[B3LYP-D4/C-PCM with no outer waters] [Co(NH2OH)(OH)(H2O)4]+ in water, octahedral, quartet, ligand bound by 1 amine N, protonated at O on N; ligand, in any protonation state: hydroxylamine: Co–N(amine) distance = 2.170 angstrom, Co–O(hydroxo) bond length = 1.991 angstrom, shortest bond distance between cobalt and an aqua ligand = 2.151 angstrom, d_max(Co–OH2) = 2.188 angstrom